DFT results

Calculations on (tert-butyl)phosphine adsorbed on amorphous SiO2 film surface with an areal OH density of 4.1/nm² (1.45 nm² cell, gas at 10 Pa) with transition-state theory on rev-vdW-DF2//r2SCAN+rVV10 (remark: not checked against measurements; one patch of a glass that a learned potential made; the slab has a lower form) yield a log10 of the equilibrium fractional coverage by the intact molecule, ignoring reactions (250 °C) of -5.7.